First-principles data

We ran r²SCAN+rVV10 on a bilayer of WSiGeN4 (N-Si-N-W-N-Ge-N from the bottom) sliding from AbBcBbA BcCaCcB to AbBcBbA CaAbAaC stacking (site letters run upward through the stack, cations lowercase and anions uppercase) (remark: not checked against measurements) and found that its magnitude of ΔV across a lone WSiGeN4 layer on this lattice is 0.501 V, its change in the electrostatic potential offset (upper vacuum plateau minus lower) is -248.4 mV, its switchable out-of-plane polarization P_2D (half the absolute change in dipole per area) is 1.100 pC/m, its interlayer binding energy (in AbBcBbA CaAbAaC stacking) is 27.89 meV/Å², its sliding barrier (out of AbBcBbA CaAbAaC stacking) is 17.57 meV per unit cell and its sliding barrier per area (out of AbBcBbA CaAbAaC stacking) is 2.340 meV/Å².